Crystal; Symmetry; Case; Functional; Remark; Result
the reaction Rh(hfac)(CO)2(g) + 9/2 HCHO(g) → Rh(s) + 3/2 C2H2(g) + 17/2 CO(g) + 1/2 H2(g) + 6 HF(g); -; hfac: hexafluoroacetylacetonate; ωB97M(2) with measured sublimation enthalpies; the same calculation in ωB97M-V missed its lab check; ΔH_298K for the reaction 1.78 eV
h-BN-like GaN with 41.7% Er substitution on the cation sublattice, layers constrained to be planar; -; relaxed lattice parameters and positions (zero stress), one Ga28Er20N48 SQS, no configurational averaging; r²SCAN+rVV10; -; "mean qB(Ga) 1.61 e; mean qB(Er) 1.93 e; mean qB(N) -1.74 e"
MoP; #187; free-standing (0001) slab, 1.75 nm thick,, conduction along [1-100] at 300 K, 11 layers of atoms, each face ending in phosphorus; PBEsol on rescaled r²SCAN geometries; not checked against measurements; "ballistic-limit G/W 11.9 G₀/nm; ballistic electrical conductance divided by cross-section area 0.530 ×10¹⁵ S/m²; ballistic conductance per unit area normalised by its bulk value 0.856; (σ/τ)/(σ/τ)_bulk at equal constant τ 0.524"
low-density amorphous InGaZnO4 (5.24 g/cm³); -; Zn atom (bonded to 4 O at 1.96 to 2.02 Å), pristine, quenched model 4; HSE06 on r²SCAN geometries; "such values missed their lab check; a learned potential made the glass; the sign means little, as η is near 1"; ⁶⁷Zn quadrupole coupling constant (C_Q) 14.2 MHz
a-InZnO (In:Zn = 1:5); -; "O atom (neighbours In at 2.18 Å (which has 6 O), Zn at 2.18 Å (4 O), Zn at 2.20 Å (5 O), In at 2.31 Å (5 O), In at 2.34 Å (6 O); H at 2.30 Å; 2.3 Å from the defect) at interstitial H (charge 0; as H on metal; nearest metals Zn at 1.7 Å, Zn at 2.2 Å, Zn at 2.6 Å, In at 2.6 Å and Zn at 2.6 Å)"; r2SCAN; "a learned potential made the glass; this form is never the stable one in HSE06"; "Ns↑ − Ns↓ in the atom's PAW sphere 0.006 electrons; atomic p spin population (PAW sphere) 0.117 electrons"
adsorbate-free Ru(0001); -; one impact of a neutral 25 eV Cl atom, normal incidence, aimed 0.1 Å from the topmost Ru atom, impact parameters 0.10 Å to top-layer Ru and 1.48 Å to Ru lying 2.0 Å below the top, slab temperature 0 K, depth measured from the topmost host atom (negative above it); r²SCAN molecular dynamics; one trajectory, not a mean; "kinetic energy of the target slab 0.7 fs into the simulation 0.00 eV; kinetic energy of the target slab 5.9 fs into the simulation 0.00 eV; kinetic energy of the target slab 11 fs into the simulation 0.01 eV; kinetic energy of the target slab 16.4 fs into the simulation 0.44 eV; kinetic energy of the target slab 19.6 fs into the simulation 5.16 eV; kinetic energy of the target slab 29.2 fs into the simulation 16.82 eV"
bare Mo(110); -; "reaction Mo(CO)6 → Mo(CO)5* + CO* at a full inhibitor layer of hexanethiol (bound by HexSH → C6H13* + S* + ½ H2; 2.6 per nm²), 1.54 nm² cell, gas at 10 Pa"; transition-state theory on rev-vdW-DF2//r²SCAN+rVV10; "not checked against measurements; from a constrained structure, not a true saddle; other bonds change too; the inhibitors move aside, over an unknown barrier; the top may be a constrained point on the way into the layer; with estimated vibrations"; "Arrhenius activation energy of the surface reaction starting from the adsorbed state at 250 °C 0.67 eV; log10 k_fwd (k_fwd in s⁻¹, adsorbed reactant) at 250 °C 4.4; common logarithm of the rate coefficient for the reverse process (per second) at 250 °C -0.2; log10 of forward reaction events per site per second at 250 °C, disregarding the reverse reaction -4.3"
the gas-phase reaction Zr(OMe)3(OiPr) → Zr(OH)(OMe)3 + propene; -; -; CCSD(T)//PBE0-D3(BJ); not checked against measurements; molar enthalpy of reaction, Δ_rH_m, at 298 K 67.7 kJ/mol